Computed values

At the DFT (r2SCAN) level, Ni$_7$Si$_3$ in #12 shows a lattice parameter along the a axis of 12.27 Å, a cell length b of 3.641 Å, a length of lattice vector c of 4.883 Å, a crystal density of 7.758 g/cc, an avg. NN distance r$_{NN}$ of 2.300 Å and a β angle of the conventional unit cell of 103.7 °. According to rev-vdW-DF2, a (010) surface slab of Nb$_3$Pd (~9 Å slab cut parallel to {110} of the cubic parent structure, with Zr occupying the outermost Nb sites) has a density of states within about 0.2 eV of the Fermi energy of 1.250 states/eV per atom.